Computed values

| Crystal | Space group | Case | Method | Computed E$_g$ [eV] |
|---|---|---|---|---|
| Pd2AuTe6 | P-31m, trigonal | ε_biax = +1.2% in the (0001) plane | r2SCAN+rVV10 | 0.0 |
| ordered Ba$_{0.5}$Sr$_{0.5}$Tl$_2$Se$_2$ | P2/m | - | HSE06 | 1.8 |